Simulation summary

## adsorbed BH2 on Ni(111)
rev-vdW-DF2 results
shortest bond from adsorbate B to surface Ni: 1.95 Å
shortest bond from adsorbate H to surface Ni: 1.58 Å
longest B-H bond length within the adsorbate: 1.36 Å